Simulation summary

Within DFT (LDA), a neutral gallium vacancy (site 1 of 4) in Ga₄Al₄TeSe₇ in P3m1 (48 atoms per supercell, pure elements as reference) (remark: doubtful: it includes the strain energy of another functional's geometry) is found to have an E_form of 1.40 eV.
Within MS0, a neutral chlorine vacancy in zinc-blende lithium chloride (Cl-rich case, periodic cell with 54 atoms) (remark: doubtful: it includes the strain energy of another functional's geometry) is found to have an E_form of 4.88 eV.
A neutral strontium vacancy in SrMg₄Zn in Pmma (48 atoms per supercell, pure elements as reference) was studied in PET-MAD-S 1.6 (machine-learned potential), where its E_form equals 2.09 eV.
Within SCAN, a neutral gold vacancy in Mg₄Pt₂PdAu in R3̄m (32 atoms per supercell, pure elements as reference) (remark: doubtful: it includes the strain energy of another functional's geometry) is found to have an E_form of 1.13 eV.
A neutral Co vacancy in Nb2Co2GaBi in I-42d (24-atom cell, from the pure elements) was studied in MACE-MPA-0+D3(BJ) (machine-learned potential), where its E_form equals 2.04 eV.
Within DFT-PBEsol, a neutral oxygen vacancy (site 4 of 4) in MgZn₇O₈ in C2 (32 atoms per supercell, pure elements as reference) is found to have an E_form of 4.20 eV.
Within AM05, a neutral scandium vacancy in C15 ScCo₂ (Sc-rich case, periodic cell with 24 atoms) (remark: doubtful: it includes the strain energy of another functional's geometry) is found to have an E_form of 3.18 eV.
A neutral Al-on-Ga antisite (site 1 of 3) in Sr2ZnGa4Al3 in P-4m2 (30-atom cell, from the pure elements) was studied in r²SCAN+rVV10, where its E_form equals 0.28 eV.